Pt4Cd3Al [I4/mmm, tetragonal] was studied in DFT-r2SCAN, where its formation energy from the elements equals -0.54 eV per atom. Within DFT-PBEsol, MnAu8Cu2 [C2/m, monoclinic] is found to have a formation energy from the elements of -0.03 eV per atom.